First-principles data

Calculations on ordered W0.5Mo0.5O3 [#6] with HSE06 yield a calculated smallest direct gap of 3.552 eV. With SCAN, we obtain for GdB5C [#99] a N(EF) of 0.270 states/eV per atom, a spin polarisation in the vicinity of the Fermi level of -15.63 % and a maximum local spin moment of 6.770 μB.